Calculated properties

1. BaPbBO3Br [P3]: DFT (r2SCAN) (remark: doubtful: the cell and its end members may not have kept one structure) excess enthalpy over a mechanical mixture of P321 Pb2BO3Br and P321 Ba2BO3Br -44.66 meV per atom